CFC(O)O on Ir(100) by rev-vdW-DF2 → d(O_ads–Ir_surf), shortest 2.11 angstrom, d(C_ads–Ir_surf), shortest 2.08 angstrom, largest O-C bond length inside the adsorbate 1.41 angstrom, intra-adsorbate C–C bond length 1.51 angstrom, C-F bond length of the adsorbed species 1.37 angstrom